Computed values

Task: estimate the DFT (PBE) result for intermetallic TiTaAl4 (Amm2) (+2% biaxial strain in the (010) plane).
Answer: calculated band gap 0.0 eV

Task: estimate the DFT (PBE) result for a sheet of GaTe (+1.5% biaxial strain in its plane).
Answer: calculated band gap 1.3 eV

Q: What does rev-vdW-DF2 give for the lead tin oxide PbSnO2 (P4mm)?
A: The calculated band gap is 0.7 eV.

Task: estimate the DFT (PBE) result for intermetallic RuCo5 (P2/m) (+0.5% uniaxial strain along [010]).
Answer: calculated band gap 0.0 eV